Simulation summary

A (010) slab of Co1 Sc1 Si2 Ti1 (C2/m) (3.9 Å film) was studied in HSE06, where its DOS near EF (about ±0.2 eV) equals 0.436 states/eV per atom.

A (110) slab of Ag3 Y4 Zn1 (P4/mmm) (5.0 Å film) was studied in PBEsol (remark: doubtful), where its DOS near EF (about ±0.2 eV) equals 1.160 states/eV per atom.